Calculated properties

We ran RPBE//rev-vdW-DF2 on the reaction MoCp2Cl2* → MoCp2Cl* + Cl* on Mo(110) precovered with 11.4 O per nm² (lateral cell area: 1.75 nm²) (remark: the layer has a lower arrangement that the search missed; the barrier may be far too high, as the path may not begin at the reactant's lowest pose; the layer rearranges into a higher form than its reference, and a lower one may exist; no saddle was found on the path) and found that its energy of the highest point on the proposed path relative to the adsorbed reactant is 0.56 eV.

We ran HSE06 on a defect pair of an aluminum dopant on a zirconium site and a germanium dopant on a zirconium site in monoclinic zirconia (charge 0, spin 1/2, about C1 symmetry, nucleus: Zr with 7 O at 2.03 to 2.29 Å, 2.21 Å from the atom with the most spin) (remark: a lower, rearranged state exists) and found that its ⁹¹Zr nuclear quadrupole coupling constant (NQCC) is 34.0 MHz, its EFG asymmetry parameter η is 0.35, its Voronoi spin population of the atom is -0.008 electrons, its l = 0 projected spin population in the atom's PAW sphere is -0.001 electrons and its d-orbital spin population in the atom's PAW sphere is -0.007 electrons.

When a defect pair of a boron dopant on an aluminum site and a hydrogen interstitial in aluminum nitride (charge 0, spin 1/2, about Cs symmetry, nucleus: Al with 4 N at 1.89 to 1.96 Å, 3.28 Å from the atom with the most spin) is calculated with HSE06 (remark: this charge is never the stable one; the isotropic part lacks core polarization), the isotropic component of the aluminum-27 hyperfine interaction is 69.3 MHz and the ²⁷Al dipolar hyperfine coupling b (A∥ = a_iso + 2b) is 3.29 MHz.

When an intermediate of the gas-phase ligand exchange Nb((CH3)3CN)(N(CH3)2)3 + AlH(CH3)2 → NbH((CH3)3CN)(N(CH3)2)2 + Al(N(CH3)2)(CH3)2 (singlet state, old and new bonds both present) is calculated with ωB97X-D3(BJ), the S − S(separated reactants) at 298 K and 1 bar is -204.4 J/(mol K) and the Hirshfeld group charge Q of the atoms originating from the first reactant is 0.20 e.

When an O atom (bonded to 3 Hf at 2.02 to 2.38 Å and 1 Zn at 2.04 Å; 1.4 Å from the defect's centre; 3.5 Å into the amorphous HfO2 from the interface) at an O vacancy (charge +2; 3.1 Å into the amorphous HfO2 from the interface) in a stack of bilayer of a-HfO2 on top of a-InGaZn4O7 is calculated with r2SCAN ΔSCF on HSE06 geometries (remark: atoms' shifts narrowly missed their lab check; one small model of the interface; includes a wider rearrangement of the stack), the O 1s core-level shift with respect to the mean binding energy in the interior of a-HfO2 without the defect is 0.93 eV.

When Cu diffusion along the Σ5 (310)[001] symmetric tilt grain boundary in fcc Ir is calculated with PBEsol (remark: the same calculation in r2SCAN missed its lab check), the relative energy of substitutional Cu, referenced to the most stable Cu state there is 0.00 eV, the energy difference between the substitutional Cu–vacancy pair on Ir sites and the most stable state of Cu there is 1.55 eV and the ΔE_int for Cu (interstitial or interstitialcy, relative to the most stable Cu state there) is 0.48 eV.

We ran r2SCAN+rVV10 on the band of the symmetric Si-C stretch of CH3 bonded to Si (mixed with the motion of the slab's own bonds; symmetric Si-O stretch of O bonded to two Si; one mode per cell) at the reacting site after the step O-H* + SiMe3(OEt) → O-SiMe2(OEt)* + CH4 on low-cristobalite SiO2(101) (single-silanol coverage: 4.9 nm⁻²) (A_cell = 1.6 nm²) (remark: not checked against measurements; the product may have lower forms; less sure, as it couples to atoms that were held) and found that its absolute IR intensity A per cell (E-field perpendicular to the surface) is 6.7 km/mol.

When a Ga atom (bonded to 5 O at 1.85 to 1.97 Å) in gallium zinc oxide (amorphous, 2 Ga per 1 Zn) (quenched structure 8, no defects) is calculated with r2SCAN with semicore states (remark: such values missed their lab check; a learned potential made the glass), the C_Q(⁷¹Ga) is -11.8 MHz.

We ran r2SCAN on HSE06 geometries on a nickel dopant on a hafnium site in zircon-type hafnium silicate (charge 0, spin 1, about C1 symmetry, nucleus: Hf with 8 O at 2.08 to 2.29 Å, 3.28 Å from the atom with the most spin) and found that its Voronoi spin population of the atom is 0.000 electrons.

When aqueous Si–N hydrolysis of the Si(NH2)3-NH2 cluster model of SiN_x with water as the attacking species (in neat water with 2 additional explicit waters, associative route) is calculated with ωB97M-V/SMD//B3LYP-D4 (remark: this method missed its lab check), the Gibbs free energy of association of the separated reactants into the reactant complex at 25 °C is 16.4 kJ/mol, the Gibbs free energy change at 25 °C from the separated reactants to transition state 1 (Si-O bond-forming step) is 79.9 kJ/mol, the Gibbs free energy of the intermediate (adduct) relative to the separated reactants at 25 °C is -3.0 kJ/mol, the free energy of the second transition state (Si–N bond breaking) relative to the isolated reactants at 25 °C is -1.0 kJ/mol and the relative Gibbs energy of the post-reaction complex (25 °C, separated reactants as zero) is -45.3 kJ/mol.

When an O atom (neighbours Zn at 2.06 Å (which has 4 O), In at 2.11 Å (6 O), In at 2.23 Å (6 O), In at 2.29 Å (6 O)) in a-InGaZnO4 obtained at a quenching rate of 3 K ps⁻¹ (defect-free, melt-quenched sample 8, broadened by 1 eV, energy scale aligned to the experimental peak of ZnO) is calculated with LAK with a full core hole on r2SCAN geometries (remark: such values missed their lab check; a learned potential made the glass), the O K-edge absorption onset at a cross section of 0.25 Mb is 531.29 eV, the centroid energy of the O K-edge absorption spectrum between 528 and 548 eV is 538.10 eV, the O K-edge XAS peak position (1st of 4 peaks) is 532.7 eV, the E_peak (O K-edge XAS, 2nd of 4 peaks) is 536.9 eV, the O K-edge XANES peak position (peak 3 of 4) is 538.8 eV and the O K-edge NEXAFS peak position (4th of 4) is 545.4 eV.

When initially bare 4H-SiC(11-20), after adsorbing 11.2 H per nm² (1.07 nm² cell) is calculated with r2SCAN+rVV10 (remark: this method missed its lab check on level shifts), the VBM of the upper half of the slab vs. vacuum is -5.33 eV and the E_CBM − E_vac for the slab's top half is -2.94 eV.

When a defect pair of a sulfur dopant on an oxygen site and an oxygen monovacancy in β-gallium oxide (on O bonded to 3 Ga at 1.91 Å on average and O bonded to 4 Ga at 2.01 Å on average, magnetization 1 μB per cell at charge +3 and 0 μB per cell at charge +2) is calculated with HISS (remark: one charge is never the lowest (negative U); the same atoms are lower as another defect; the pair isn't bound at some charges; such values missed their lab check), the vertical emission energy for recombination of a conduction band electron with the defect in charge state +3 is 2.96 eV.

We ran ωB97X-D3(BJ) on gaseous YCp2(SiH3)⁻ (doublet, anion of: bis(cyclopentadienyl)(silyl)yttrium) and found that its Y partial atomic charge (Hirshfeld) is 0.23 e, its Hirshfeld charge per Cp ligand is -0.38 e, its Hirshfeld charge of the silyl group is -0.46 e, its Y Hirshfeld spin population is 0.69, its Hirshfeld spin population on each cyclopentadienyl ligand is 0.13 and its Hirshfeld spin population of the silyl group is 0.04.

We ran r²SCAN on an In atom (neighbours O at 2.10, 2.14, 2.32, 2.33 and 2.44 Å; H at 1.85 Å; nearest metal In at 3.15 Å; 1.85 Å from the defect) at an O vacancy holding one H (charge +1; as H on metal; the missing O was bonded to 3 In; nearest metals In at 2.1 Å, In at 2.3 Å, In at 2.5 Å, In at 3.1 Å and In at 3.2 Å) in amorphous In-Ga-Zn oxide (In:Ga:Zn = 4:1:1) (remark: such values missed their lab check, which had only other elements; a learned potential made the glass; the sign means little, as η is near 1) and found that its C_Q(¹¹⁵In) is -260 MHz and its EFG asymmetry parameter η is 0.95.

When a Zn atom (bonded to 5 O at 2.01 to 2.11 Å) in gallium zinc oxide (amorphous, 1 Ga per 5 Zn) (quenched structure 3, no defects) is calculated with r2SCAN with semicore states (remark: such values missed their lab check; a learned potential made the glass), the ⁶⁷Zn NQCC (C_Q) is 14.3 MHz.